Computed values

formula  system  theory  remark  Fermi-contact hyperfine coupling a for silicon-29 [MHz]  ²⁹Si dipolar hyperfine coupling T (A∥ = a_iso + 2T) [MHz]
c-Si  Pt_Si defect, charge -1, spin 1/2, about C1 symmetry, nucleus: Si with 4 Si at 2.35 to 2.36 Å, 5.97 Å from the atom with the most spin, mean of 2 alike  DD-PBE0 on HSE06 geometries  not the lowest state that a search found; the ground state is unsure; the isotropic part lacks core polarization  -32.5  -3.98